First-principles data

With r²SCAN, we obtain for the (301) surface of Ti4Ni4Si7 [I4/mmm] (no spin) a work function of 4.70 eV.

Calculations on the (103) face of AgSn2Te3 [Immm, #71] with r²SCAN yield a work function of 4.72 eV.

Calculations on the (221) face of Cr3Si-type Nb3Pt with r²SCAN yield a work function of 3.95 eV.

With r²SCAN, we obtain for the (001) face of Ti3B4 [Immm, #71] a work function of 3.66 eV.